r2SCAN gives a Zr_Ta center in Ta₂RuCo₅ (space group Cmmm, No. 65) (1 in every 8 substituted) an energy of substitution of 0.39 eV.

LDA predicts that LaCuSe2 (space group P21/c) has a computed largest spacing between adjacent energy levels near the Fermi level of 0.728 eV and a computed gap between the highest occupied and lowest unoccupied levels of 0.728 eV.